## AgSn2As3 (Cc), (010) surface
RPBE results
remark: relaxed again to a volume 9% larger than its try's
adsorption energy of O by RPBE: 1.139 eV
adsorption energy of OOH by RPBE: 3.46 eV
adsorption energy of O less that of OOH by RPBE: -2.32 eV

## 4H-Ag (P63/mmc), (0001) surface, slab: large
RPBE results
remark: relaxed again to a volume 8% larger than its try's
adsorption energy of O by RPBE: 2.118 eV

## NbPdB (Cmcm), (010) surface
RPBE results
adsorption energy of O by RPBE: 0.074 eV

## B2 OsAl (110) surface
RPBE results
adsorption energy of O by RPBE: -0.407 eV

## BaFeIrAs2 (I-4m2), (001) surface
RPBE results
adsorption energy of O by RPBE: 0.025 eV
adsorption energy of OOH by RPBE: 2.27 eV
adsorption energy of O less that of OOH by RPBE: -2.24 eV

## Pt3Ge (101) surface (I4/mcm)
RPBE results
adsorption energy of O by RPBE: 1.61 eV
adsorption energy of CO by RPBE: -1.44 eV
adsorption energy of O less that of CO by RPBE: 3.05 eV

## β-brass (CuZn) (Pm-3m), (110) surface plane
RPBE results
remark: relaxed again to a volume 10% larger than its try's
adsorption energy of O by RPBE: 0.692 eV
adsorption energy of OOH by RPBE: 3.51 eV
adsorption energy of O less that of OOH by RPBE: -2.82 eV

## LaIrO4 (100) surface (P2_1/c)
RPBE results
adsorption energy of O by RPBE: 2.78 eV

## Pt6Cu5In (C2/m), slab: large
RPBE results
remark: +1.17 eV and +0.81 eV on other faces
adsorption energy of O by RPBE: 1.189 eV

## GdCo2Ni2B (001) surface (Cmm2)
RPBE results
adsorption energy of O by RPBE: -0.85 eV

## ScCoSn (Pnma), (101) surface
RPBE results
adsorption energy of O by RPBE: -1.917 eV

## Co3Ni13 (010) surface (Amm2)
RPBE results
adsorption energy of O by RPBE: 0.112 eV

## ε-Cu3Sn (010) surface (Cmcm)
RPBE results
adsorption energy of O by RPBE: 1.18 eV
adsorption energy of CO by RPBE: -0.39 eV
adsorption energy of O less that of CO by RPBE: 1.57 eV

## Fe8Pt (110) surface (I4/mmm)
RPBE results
adsorption energy of O by RPBE: -0.719 eV

## Y2AlGe3 (Pnma), (100) surface
RPBE results
adsorption energy of O by RPBE: -1.359 eV

## Ce2Cu2As3O (104) surface (P4/nmm)
RPBE results
adsorption energy of O by RPBE: -1.756 eV
adsorption energy of OOH by RPBE: 1.56 eV
adsorption energy of O less that of OOH by RPBE: -3.32 eV

## BaAl2Si2 (001) surface (I4/mmm)
RPBE results
adsorption energy of O by RPBE: -0.985 eV

## PdTe5 (001) surface (P2/m)
RPBE results
adsorption energy of O by RPBE: 1.833 eV
adsorption energy of OOH by RPBE: 4.33 eV
adsorption energy of O less that of OOH by RPBE: -2.50 eV

## LiBaP (P63/mmc), (10-10) surface
RPBE results
adsorption energy of O by RPBE: -0.37 eV

## ZrCuGe2 (112) surface (P4/nmm)
RPBE results
adsorption energy of O by RPBE: -0.56 eV
adsorption energy of CO by RPBE: -0.95 eV
adsorption energy of O less that of CO by RPBE: 0.40 eV

## Ti3NbC4 (Cmmm), (201) surface
RPBE results
adsorption energy of O by RPBE: 0.39 eV

## LiSc3O4 (Pm-3m), (100) surface
RPBE results
adsorption energy of O by RPBE: -1.83 eV
adsorption energy of Cl by RPBE: -2.72 eV
adsorption energy of O less that of Cl by RPBE: 0.89 eV

## PrZnAl (001) surface (C2/m)
RPBE results
adsorption energy of O by RPBE: -1.45 eV
adsorption energy of CO by RPBE: -0.87 eV
adsorption energy of O less that of CO by RPBE: -0.58 eV

## bcc columbium (110) surface
RPBE results
adsorption energy of O by RPBE: -1.992 eV